DFT results

Mn2AlSi (I4/mmm), (112) surface; r2SCAN (remark: on (112), next to Mn); r2SCAN activation energy for dissociation of adsorbed CH₄: 1.16 eV; activation barrier Ea for dissociative adsorption of CH₄(g) calculated with the r2SCAN functional: 1.106 eV; r2SCAN transition-state energy for CH₄ dissociation: 1.11 eV
(211) Y₂Ru surface (I4/mcm, No. 140); r2SCAN (remark: on (211), C next to Y, H to Ru and Y); r2SCAN activation energy for dissociation of adsorbed CH₄: 0.84 eV; activation barrier Ea for dissociative adsorption of CH₄(g) calculated with the r2SCAN functional: 0.686 eV; r²SCAN co-adsorption energy of adjacent CH₄ fragments: -0.81 eV; r2SCAN transition-state energy for CH₄ dissociation: 0.69 eV
(20-1) Ga₂Ti₇O₆ surface (C2/m, No. 12); r2SCAN (remark: on the O side of (20−1), next to Ti); r2SCAN activation energy for dissociation of adsorbed CH₄: 0.58 eV; activation barrier Ea for dissociative adsorption of CH₄(g) calculated with the r2SCAN functional: 0.444 eV; r2SCAN transition-state energy for CH₄ dissociation: 0.44 eV
(001) SrNb₄O₆ surface (P4/mmm, No. 123); r2SCAN (remark: on the NbO2 side of (001), C next to Nb, H to O); r2SCAN activation energy for dissociation of adsorbed CH₄: 1.77 eV; activation barrier Ea for dissociative adsorption of CH₄(g) calculated with the r2SCAN functional: 1.58 eV; r²SCAN co-adsorption energy of adjacent CH₄ fragments: 1.47 eV; r2SCAN transition-state energy for CH₄ dissociation: 1.58 eV